Calculations on a C atom (in C14H17Ru; bonded to H, 2 C and Ru; one of 4 alike) of reacted Ru(EtCp)2 (split into C14H17Ru (on Ir) and H (on Ir)) on bare Ir(111) (coverage 0.98 per nm²) with r²SCAN ΔSCF on r²SCAN+rVV10 geometries (remark: not checked against measurements; other products may be lower) yield an initial-state part of the C 1s shift (relative to C bonded to H, 2 C and Ru in gaseous Ru(EtCp)2, 1.43, 1.43 and 2.18 Å from its heavy neighbours, after adding the adsorbate-free surface's work function) of 2.26 eV. With r²SCAN ΔSCF on r²SCAN+rVV10 geometries, we obtain for a C atom (bonded to 2 H and 2 C; 3.2 Å above the adsorbate-free surface's top heavy atom) of intact adsorbed butanal on bare TiN(100) (coverage 0.86 per nm²) (remark: not checked against measurements) an initial-state part of the C 1s shift (relative to C bonded to 2 H and 2 C in gaseous butanal, 1.50 and 1.52 Å from its heavy neighbours, after adding the adsorbate-free surface's work function) of -1.23 eV. Calculations on a C atom (bonded to 3 H and C) of intact adsorbed MeCHO on dried amorphous SiO2, with strained, exposed Si and 1.4 free OH per nm² (coverage 0.69 per nm²) with r²SCAN ΔSCF on r²SCAN+rVV10 geometries (remark: not checked against measurements; one small patch, and a learned potential made the glass; the surface is metastable, as it has a lower form; at best metastable, as a reacted form is lower) yield an initial-state part of the C 1s shift (relative to C bonded to 3 H and C in gaseous MeCHO) of 1.48 eV. Calculations on C on the Al site paired with C on the O site (C_{Al}–C_{O}) in sapphire (Al2O3) (charge -1, atom: C with 1 C at 1.32 Å and 3 Al at 1.94 to 2.08 Å, part of the defect) with r²SCAN ΔSCF (remark: such values missed their lab check) yield an initial-state part of the C 1s shift (relative to C on Al's site at charge +1) of -10.19 eV. Calculations on a C atom (in C6H19N2Si, which has no bond to the surface; bonded to 3 H and Si; C-Si 1.87 Å) of reacted SiMe2(NMe2)2 (turned into C6H19N2Si (with H from the slab, with no bond to the surface)) on H/Ru(0001) (1 ML, fcc hollow) (areal coverage of 0.99 per square nanometer) with r²SCAN ΔSCF on r²SCAN+rVV10 geometries (remark: not checked against measurements; other products may be lower) yield an initial-state part of the C 1s shift (relative to C bonded to 3 H and Si in gaseous SiMe2(NMe2)2, after adding the adsorbate-free surface's work function) of 3.03 eV. With r²SCAN ΔSCF on r²SCAN+rVV10 geometries, we obtain for a C atom (bonded to 3 H and C) of intact adsorbed BuNH2 on Mo(110) with one threefold-site O atom per two top-layer Mo atoms (2×1 periodicity) (areal coverage of 0.89 per square nanometer) (remark: not checked against measurements) an initial-state part of the C 1s shift (relative to C bonded to 3 H and C in gaseous BuNH2, after adding the adsorbate-free surface's work function) of 0.94 eV. Calculations on a C atom (in CHO2; bonded to H and 2 O) of reacted HCOOH (split into CHO2 (on Hf) and H (on O)) on hydroxylated monoclinic HfO2(-111), with 2.3 terminal OH, 2.3 bridging OH and 2.3 H2O per nm² (coverage 0.76 per nm²) with r²SCAN ΔSCF on r²SCAN+rVV10 geometries (remark: not checked against measurements; other products may be lower) yield an initial-state part of the C 1s shift (relative to C bonded to H and 2 O in gaseous HCOOH) of -0.20 eV.